## monoclinic RuPdSbTe<sub>3</sub> (#4)
r2SCAN+rVV10 results
mean atomic volume: 22.9 A^3/atom